Calculated properties

Q: What does DD-PBE0 on r2SCAN geometries give for an extra copper atom in fluorosilicate glass (SiOF) with F content of 7% (energetically preferred site of each cell, arithmetic mean over cells) (remark: not checked against measurements; the glass is a bond-switching model)?
A: The transition level above valence band (+2/+1) is 3.30 eV, the transition level above valence band (+1/0) is 7.71 eV and the transition level above valence band (0/-1) is 7.81 eV.

Task: estimate the r2SCAN+rVV10 result for vanadium incorporated in place of hafnium in a single 1T-HfS2 layer in vacuum (remark: such values missed their lab check).
Answer: transition level above valence band (0/-1) 0.64 eV, transition level below conduction band (0/-1) 0.99 eV, transition level relative to the vacuum level (0/-1) -6.07 eV, transition level above valence band (-1/-2) 1.80 eV, transition level below conduction band (-1/-2) -0.17 eV and transition level relative to the vacuum level (-1/-2) -4.91 eV

Task: estimate the DD-r2SCAN result for a N vacancy (V_N) in disilicon dinitride oxide (Cmc21, no. 36) (energetically preferred configuration in each charge state) (remark: the same atoms are lower as another defect; not checked against measurements).
Answer: transition level above valence band (+1/0) 3.87 eV, pressure coefficient of the transition level's height above the valence band (+1/0) 27 meV/GPa and pressure coefficient of the transition level's depth below the conduction band (+1/0) 36 meV/GPa

Task: estimate the DD-RSH-CAM result for a N substitutional on O (N_O) in hafnia (Pca21, no. 29) (at the 4a Wyckoff position with 3 Hf + 1 O neighbours, average distance 2.21 Å) (remark: an unsure finite-size correction; the carriers may be the host's own; a charge may not be stable; this method missed its lab check).
Answer: transition level above valence band (+5/+4) 0.66 eV and transition level below conduction band (+5/+4) 6.45 eV